First-principles data

Pd6SrSi4 (P-6m2) by HISS → density of states within about 0.4 eV of the Fermi level 0.286 states/eV per atom
Ti5Ir6Zn (Immm), (001) surface, 18.5 Å film by HSE (remark: doubtful: it includes the strain energy of another functional's geometry) → surface energy 2.69 J/m2